Simulation summary

When a (100)-oriented orthorhombic WMoN2 surface [#44] (t_film = 4.3 Å) is calculated with PET-MAD-S 1.6 (machine-learned potential), the surface formation energy is 2.3 J m-2.

When a (11-20)-oriented rhombohedral Pb2SSe surface [#166] (t_film = 10.8 Å) is calculated with revPBE (remark: doubtful: it includes the strain energy of another functional's geometry), the surface formation energy is 0.3 J m-2.

We ran SevenNet-l3i5 (machine-learned potential) on a (110)-oriented fcc palladium surface (t_film = 6.9 Å) and found that its surface formation energy is 1.3 J m-2. Experimentally, Pd (fcc, Fm-3m) has a mean surface energy of 2.1 J/m².

We ran optB88-vdW on a (110)-oriented tetragonal MoGeSi surface [#107] (t_film = 9.2 Å) (remark: doubtful: it includes the strain energy of another functional's geometry) and found that its surface formation energy is 2.0 J m-2.

We ran GGA-PBE on a (110)-oriented tetragonal NiCu5 surface [#123] (t_film = 5.3 Å) (remark: doubtful: it includes the strain energy of another functional's geometry) and found that its surface formation energy is 1.6 J m-2.

We ran r²SCAN on a (101)-oriented ThCr2Si2-type BaRu2As2 surface (t_film = 7.9 Å) (remark: doubtful: it includes the strain energy of another functional's geometry) and found that its surface formation energy is 1.3 J m-2.

We ran GGA-PBEsol on a (010)-oriented orthorhombic LiCaN surface [#62] (t_film = 3.6 Å) and found that its surface formation energy is 0.9 J m-2.

When a (001)-oriented orthorhombic Mg3Zn2O5 surface [#71] (t_film = 15.0 Å) is calculated with GGA-PBEsol, the surface formation energy is 2.2 J m-2.

We ran GGA-PBE on the (110) surface of L10 FePd [P4/mmm] (7.7 Å film) and found that its surface formation energy is 1.8 J m-2.

We ran r²SCAN on the (001) surface of AlN [Fm-3m] (6.1 Å film) (remark: doubtful: it includes the strain energy of another functional's geometry) and found that its surface formation energy is 1.6 J m-2.

We ran PET-OMat-S (machine-learned potential) on a (100) slab of stishovite (silica) (t_film = 8.5 Å) and found that its surface formation energy is 1.0 J m-2. Measurements on SiO2 (phase not stated) find a mean surface energy of 0.3 J/m².

When the (010) surface of TaNbAsP [Imm2] (10.2 Å film) is calculated with GGA-PBE (remark: doubtful: it includes the strain energy of another functional's geometry), the surface formation energy is 2.5 J m-2.

When a (11-20)-oriented WC-type molybdenum phosphide surface (t_film = 11.3 Å) is calculated with PET-OMAD-S (machine-learned potential), the surface formation energy is 2.5 J m-2.

When a (110)-oriented B2 ScAg surface [#221] (t_film = 7.2 Å) is calculated with r2SCAN+rVV10 (remark: doubtful: it includes the strain energy of another functional's geometry), the surface formation energy is 1.4 J m-2.

We ran LAK on a (100)-oriented orthorhombic silver thiophosphate surface [#31] (t_film = 15.1 Å) (remark: doubtful: it includes the strain energy of another functional's geometry) and found that its surface formation energy is 0.3 J m-2.

When a (11-20)-oriented hexagonal KMo2AgC2 surface [#187] (t_film = 4.7 Å) is calculated with PET-OMat-S (machine-learned potential), the surface formation energy is 1.0 J m-2.

When a (10-10)-oriented hexagonal NbAl5 surface [#182] (t_film = 4.3 Å) is calculated with r²SCAN, the surface formation energy is 1.8 J m-2.

We ran PBE+D3(BJ) on a (100)-oriented orthorhombic InGa2PAs2 surface [#44] (t_film = 8.1 Å) (remark: doubtful: it includes the strain energy of another functional's geometry) and found that its surface formation energy is 0.8 J m-2.

We ran GGA-PBEsol on the (001) surface of rock-salt HfC [Fm-3m] (11.6 Å film) and found that its surface formation energy is 2.0 J m-2. As measured, HfC (phase not stated) has a mean surface energy of 2.13 J/m² (1723 K, multiphase equilibrium).

We ran GGA-PBE on a (10-10)-oriented α-tantalum hemicarbide surface [#164] (t_film = 8.1 Å) and found that its surface formation energy is 3.6 J m-2.

We ran GGA-PBE on a (110)-oriented tetragonal RuIr surface [#123] (t_film = 9.5 Å) (remark: doubtful: it includes the strain energy of another functional's geometry) and found that its surface formation energy is 3.1 J m-2.

When a (010)-oriented monoclinic In4O3Te3 surface [#8] (t_film = 8.3 Å) is calculated with GGA-PBEsol, the surface formation energy is 0.4 J m-2.

When a (001)-oriented orthorhombic iron diantimonide surface [#58] (t_film = 7.8 Å) is calculated with r²SCAN (remark: doubtful: it includes the strain energy of another functional's geometry), the surface formation energy is 1.2 J m-2.

We ran GGA-PBEsol on a (001)-oriented tetragonal lanthanum niobate surface [#88] (t_film = 5.9 Å) and found that its surface formation energy is 0.8 J m-2.